First-principles data

compound & space group & case & functional & result \\
\hline
V3Mo intermetallic & Fm-3m, no. 225 & - & DFT-PBEsol & DOS within ~0.2 eV of E_F 1.395 states/eV per atom; average Fermi velocity 4.257 10⁵ m/s; intraband plasma frequency ω_p (isotropic average) 7.973 eV; orientationally averaged ρλ figure of merit 4.128 10⁻¹⁶ Ω m² \\
SrCa & R-3m & - & r²SCAN+D3(BJ) & volume 49 Å3/atom \\
Ta4W intermetallic & R-3m, no. 166 & -4.5% uniaxial strain along [11-20] & EAM (force field) & volume 17 Å3/atom \\
VCrNi8 intermetallic & P4/m, no. 83 & - & DFT (LDA) & volume 10 Å3/atom \\